Cs2NaBi intermetallic [No. 194] was studied in BEEF-vdW, where its energy of formation equals -0.37 eV/atom.
Within WC, AuVS2 [R-3m] (at 20 GPa) is found to have a density of states within about 0.2 eV of the Fermi level of 0.350 states/eV per atom and a mean Fermi velocity of 4.172 10⁵ m/s.